Bi2OF4 (space group C2/c) / the study of doping limits (r2SCAN+rVV10, against HSE06's band edges) / n-type doping limit below the conduction band minimum: 1.95 eV / E<sub>F</sub> − E<sub>V</sub> at the p-type doping limit: 2.16 eV
CdZn<sub>4</sub>Se<sub>5</sub> (space group I-4m2) / the study of doping limits (r2SCAN+rVV10, against HSE06's band edges) / n-type doping limit below the conduction band minimum: -0.10 eV / E<sub>F</sub> − E<sub>V</sub> at the p-type doping limit: -0.41 eV
Cu2InGaTe4 (space group I-4) / the study of doping limits (r2SCAN, against HSE06's band edges) / n-type doping limit below the conduction band minimum: 0.42 eV / E<sub>F</sub> − E<sub>V</sub> at the p-type doping limit: -0.30 eV
Bi3ScO6 (space group R-3) / the study of doping limits (r2SCAN, against HSE06's band edges) / n-type doping limit below the conduction band minimum: 1.36 eV
Ba2YAg5S6 (space group C2/m) / the study of doping limits (r2SCAN+rVV10, against HSE06's band edges) / n-type doping limit below the conduction band minimum: 1.049 eV / E<sub>F</sub> − E<sub>V</sub> at the p-type doping limit: -0.02 eV
antiperovskite lithium oxybromide (space group Pm-3m) / the study of doping limits (r2SCAN+rVV10, against HSE06's band edges) / n-type doping limit below the conduction band minimum: 0.85 eV / E<sub>F</sub> − E<sub>V</sub> at the p-type doping limit: 0.33 eV